We ran optB88-vdW//rev-vdW-DF2 on the reaction SiBr* + H* → HBr* + Si* on Si-terminated ZrSi2(021) (axes c < a < b) (remark: not checked against measurements) and found that its reaction energy (each species adsorbed separately) is 1.51 eV.

We ran r²SCAN on cleavage along the (101̄0) plane of Si [P6₃/mmc] (lonsdaleite-type (2H) structure, cleaved between planes 2.21 Å apart) and found that its density of broken bonds is 8.2 per nm² and its longitudinal elastic stiffness along the plane's normal is 200 GPa.

We ran RPBE on r2SCAN+rVV10 geometries on one Zn atom on free-standing monolayer 1T-PtSe2 with one Pt vacancy (remark: the same calculation in r2SCAN+rVV10 missed its lab check; may not be converged; the highest hop lies on one face, not in the crossing) and found that its energy relative to the free atom (at the transition state for passing through) is 0.46 eV and its energy relative to an adatom on the pristine sheet (at the transition state for passing through) is -0.01 eV.

When a Hf atom (bonded to 6 O at 1.94 to 2.44 Å; 2.0 Å from the defect's centre; 3.4 Å into the amorphous HfO2 from the SiO2/HfO2 interface nearest the channel's upper face) at an O vacancy (charge +2; 3.5 Å into the amorphous HfO2 from the SiO2/HfO2 interface nearest the channel's upper face) in a stack of HfO₂/SiO₂ gate stack on Si(110) is calculated with r2SCAN ΔSCF on HSE06 geometries (remark: atoms' shifts narrowly missed their lab check; one small model of the interface; includes a wider rearrangement of the stack; atoms move off their sites; the defect has rebonded away from its first site; a final state kept from drawing electrons into an empty level; the frozen core made Hf's shifts 21% too large in test molecules), the core-level Hf 4f binding-energy shift (relative to the mean line inside the amorphous HfO2 without the defect) is 0.45 eV.

When the polar o-phase of Hf₀.₅Zr₀.₅O₂ (Pca2₁) (Hf₁₆Zr₁₆O₆₄ SQS (one configuration), (101) film strained biaxially by 0%, collective polarization reversal, anions crossing the cation planes, Pbcm-mediated) is calculated with r²SCAN (remark: not checked against measurements), the switching barrier is 167.3 meV per formula unit and the spontaneous polarization (half the charge switched along c) is 68.5 μC/cm².

We ran LAK ΔSCF on r2SCAN geometries on a Zn atom (with a share of the trapped electrons; neighbours O at 1.94, 2.04 and 2.19 Å; nearest metal Ga at 2.47 Å; 3.65 Å from the defect) at interstitial H (charge -1; as a hydroxyl; nearest metals Zn at 2.5 Å, Ga at 2.5 Å, Zn at 2.6 Å, Zn at 2.7 Å and Zn at 3.0 Å) in amorphous Ga-Zn oxide (Ga:Zn = 1:2) (remark: not checked against measurements; a learned potential made the glass; metals trap two of the electrons, and in HSE06 such forms are almost never as stable as charge +1; includes a lasting rearrangement of the glass; without the cell's charged background, about 0.2 eV higher per unit of positive charge) and found that its core-level Zn 2p binding-energy shift (relative to its element's mean in the defect-free film) is -0.18 eV.

We ran PBEsol on HSE06 geometries on a Si dangling bond (backed by one Ge, one O and one Si) with added CH3 (charge 0; 0.2 Å into the amorphous SiO2 from the Si0.75Ge0.25/SiO2 interface at the channel's upper face; nearest its centre are C at 0.2 Å, H at 1.1 Å and H at 1.2 Å) in a stack of HfO2/SiO2 on Si0.75Ge0.25(001) strained to Si (remark: atoms' shifts narrowly missed their lab check; one small model of the interface; the alloy is an ordered stand-in) and found that its initial-state O 1s binding-energy shift caused by the defect (one atom 4.1 Å from the defect's centre) is 0.03 eV, its initial-state Si 2p binding-energy shift caused by the defect (one atom 4.2 Å from the defect's centre) is 0.02 eV and its initial-state Si 2p binding-energy shift caused by the defect (one atom 4.6 Å from the defect's centre) is 0.05 eV.

When an In atom (bonded to 5 O; 3.27 Å from the defect) at interstitial H (charge +1; as a hydroxyl; nearest metals In at 2.7 Å, In at 2.7 Å, In at 2.9 Å, Zn at 3.1 Å and In at 3.1 Å) in amorphous InGaZnO_x (In/Ga/Zn molar ratio 10/1/1) is calculated with HSE06 on r2SCAN geometries (remark: such values missed their lab check, which had only other elements; a learned potential made the glass), the quadrupole coupling C_Q of ¹¹⁵In is 221 MHz.

When an In atom (bonded to 3 I, and to O of the surface) of intact adsorbed InI3 on (101)-oriented α-cristobalite SiO₂ with a single-silanol surface concentration of 4.9 × 10¹⁴ cm⁻² (adsorbed at an areal density of 0.61/nm²) is calculated with HSE06 ΔSCF on r2SCAN+rVV10 geometries (remark: not checked against measurements), the core-level In 3d5/2 binding-energy shift (relative to In bonded to 3 I in gaseous InI3) is -1.08 eV.

We ran r2SCAN+rVV10 on an O vacancy with added 2 F near the interface of amorphous Al2O3 on monolayer MoS2 (1.5 Å into the amorphous Al2O3 from interface 1) (remark: one site in one model; shallow levels aren't counted) and found that its stable charge across the gap of monolayer MoS2 is 0.00 e.

When the reaction CoCp(CO)2 → Co(C5H5)(CO)* + CO (neutral ligand's displacement) on beta-Si₃N₄ (0001) surface, 6.0 NH₂/nm² + 6.0 NH/nm² (surface cell area 1.50 nm²) is calculated with r2SCAN+rVV10 (remark: not checked against measurements; a spin crossing wasn't calculated), the overall barrier (largest rise from any state to a later one, desorption included) is 1.49 eV.

When an extra Ti atom in porous OSG (SiCOH) with CH3:Si = 2:3 (net charge 0, mean of per-cell minimum-energy sites) is calculated with PBEsol on r2SCAN geometries (remark: not checked against measurements; the glass is a bond-switching model), the solution energy (against bulk Ti) is 2.25 eV and the solution energy (against a free Ti atom) is -3.57 eV.

We ran LC-ωPBE on a Si dangling bond (backed by three Si, a centre of the Pb family) near the interface of Si(001)/SiO₂ system (0.9 Å into the Si from interface 1, total charge 0, reaction: Si• + H2 → Si-H + H) (remark: one path at one site in one model; the released atom ends up bonded, not free; the products have a lower arrangement; the same calculation in HSE06 missed its lab check) and found that its reverse barrier is 0.81 eV and its reaction energy (final less initial state) is 0.01 eV.

We ran r2SCAN+rVV10 on a regular Si-O bond near the interface of SiO₂ on Si₀.₅Ge₀.₅(001) strained to Si (0.8 Å into the amorphous SiO2 from interface 1, total charge 0, reaction: among the atoms of Si-O + H2O, a step that breaks O-H and forms Si-O, Si-O and O-H) (remark: one path at one site in one model; not checked against measurements) and found that its energy of the initial state relative to the neutral site alone and H2O in the gas is -0.49 eV and its energy of the final state relative to the neutral site alone and H2O in the gas is 0.84 eV.

When an O atom (bonded to 2 In and 1 Ga; 2.86 Å from the defect) at interstitial H (charge +1; as a hydroxyl; nearest metals Zn at 2.4 Å, Zn at 2.5 Å, In at 2.6 Å, Ga at 2.6 Å and Ga at 2.8 Å) in amorphous InGaZnO_x (In/Ga/Zn molar ratio 4/1/1) is calculated with LAK on r2SCAN geometries (remark: such values missed their lab check; a learned potential made the glass), the quadrupole coupling C_Q of ¹⁷O is 4.08 MHz.

We ran r²SCAN on gallium-site tin complexed with gallium-site zinc in zincblende GaAs (charge 0, atom: As with 2 Ga at 2.44 Å, 1 Zn at 2.45 Å and 1 Sn at 2.58 Å, 2.5 Å from the defect) and found that its Bader charge of As (ground state) is -0.66 e and its change in the Bader charge of As (from the perfect crystal) is 0.01 e.